Computed values

A Ga atom (bonded to 4 O; 3.96 Å from the defect) at interstitial H (charge +1; as a hydroxyl; nearest metals In at 2.4 Å, Zn at 2.5 Å, Zn at 2.6 Å, In at 2.6 Å and Ga at 2.7 Å) in InGaZnO<sub>4</sub> in the amorphous state was studied in HSE06 on r²SCAN geometries (remark: such values missed their lab check; a learned potential made the glass), where its quadrupole coupling C_Q of ⁷¹Ga equals -20.1 MHz.
The reaction H(surface) + 1/2 Cl2(g) → Cl(surface) + 1/2 H2(g) on H-passivated Si(111) (one H per top Si atom) in which 2.6 H/nm² have been swapped for Cl (1.15 nm² supercell) was studied in HSE06//r²SCAN+rVV10 (remark: r2SCAN+rVV10 missed its lab check on metals), where its mean reaction energy (from zero up to this coverage) equals -1.64 eV.
Within LDA, a stack of WSe2, MoSe2 and WSe2 (bottom to top) in AbA CaC AcA stacking (sites lettered from the bottom, anions in capitals, strained to a common lattice) (remark: not checked against measurements) is found to have a spacing between the facing atomic planes of layers 1 and 2 (from the bottom) of 3.070 Å and a spacing between the facing atomic planes of layers 2 and 3 (from the bottom) of 3.058 Å.
tetragonal-phase HfO<sub>2</sub> with space group P42/nmc (on a (101) polar-phase template at +2% epitaxial strain, each phase in its own minimum-energy orientation) was studied in r²SCAN+rVV10 (remark: not checked against measurements; the tetragonal cell is distorted, and is tetragonal only on average), where its shortest edge of the pseudocubic cell equals 5.041 Å, its middle edge of the pseudocubic cell equals 5.119 Å and its longest edge of the pseudocubic cell equals 5.180 Å.
Within one-shot HSE06 on r²SCAN+rVV10 orbitals and geometries, a free-standing ZrO<sub>2</sub> slab (parent phase: monoclinic P21/c, orientation: (011), cation layers: 3) (before adsorption) (remark: not checked against measurements) is found to have a surface energy (mean of both faces) of 1.56 J/m² and an energy relative to the bulk monoclinic (P21/c) phase of 1233.5 meV per cation.
Within DD-RSH-CAM + a hydrogenic model with r²SCAN's band mass, interstitial Na in 4H-SiC (P63mc) (remark: a lower state may be missing; this method missed its lab check) is found to have a transition level above valence band (+1/0) of 3.29 eV and a transition level below conduction band (+1/0) of 0.05 eV.
Within harmonic transition-state theory on rev-vdW-DF2, the reaction TiBr4* + SiCl3* → TiBr3* + SiBrCl3* on Si-terminated C49-TiSi2(021) (axes a < c < b) (remark: this method missed its lab check on barriers; the surface itself rearranges; the path may rise further; only an estimate, as no saddle converged; further bonds break past the saddle) is found to have a log10 of the backward rate constant in s⁻¹ (300 °C, per site at unit coverages) of 11.7.
Within HSE06 ΔSCF, a Si atom (bonded to 4 O at 1.58 to 1.69 Å; 2.9 Å into the amorphous Al2SiO5 from the interface at the N face (000-1) of GaN) in a stack of Al<sub>2</sub>SiO<sub>5</sub>-on-GaN heterostructure with (0001) substrate orientation (remark: atoms' shifts narrowly missed their lab check; one small model of the interface; the frozen core made Si's shifts 12% too large in test molecules) is found to have a core-level Si 2p binding-energy shift (relative to the mean line inside the amorphous Al2SiO5) of 0.39 eV.
tetragonal (P42/nmc) ZrO2 with Ga on 12.5% of the cation sites and Nb on 12.5% of the cation sites (stress-free, one quasi-random Zr24Ga4Nb4O64 cell) was studied in r²SCAN (remark: the same calculation in r2SCAN+rVV10 missed its lab check; the tetragonal cell is distorted, and is tetragonal only on average; the cell is held, and may deform if free; linear only in small fields), where its mean static permittivity (at fixed strain) equals 50.4, its lowest principal static permittivity (at fixed strain) equals 19.0, its middle principal static permittivity (at fixed strain) equals 58.3 and its highest principal static permittivity (at fixed strain) equals 73.8.
Within PBE0-D3(BJ), the gas-phase reaction [Sc(OSiMe3)3]2 → 2 Sc(OSiMe3)3 (remark: not checked against measurements) is found to have a dissociation enthalpy at 298 K of 317.9 kJ/mol and a reaction entropy at 298 K and 1 bar of 311 J/(mol K).
Within rev-vdW-DF2//r²SCAN+rVV10, H2O adsorbed on a full inhibitor layer of butylphosphonic acid (bound by BuPO3H2 + OH* → PC4H10O3* + H2O; 3.4 per nm²) on a-SiO<sub>2</sub> (4.1 OH/nm²) (surface cell area 1.45 nm²) (remark: r2SCAN+rVV10 missed its lab check on layers' densities and losses; one patch of a glass that a learned potential made; the slab has a lower form) is found to have a molecular adsorption energy (negative if bound) of -0.85 eV.
the gas-phase dissociation SiF2(OMe)⁻ → SiF2⁻ + OCH3 was studied in ωB97M-V//ωB97X-D3(BJ) (remark: not checked against measurements), where its dissociation energy at 0 K equals 4.59 eV.